Q: What does WC give for VCrW (space group #42)?
A: The atomic volume is 13.3 Å3/atom.

Q: What does TPSS give for Mg2AsP7 (space group #1)?
A: The atomic volume is 20.2 Å3/atom.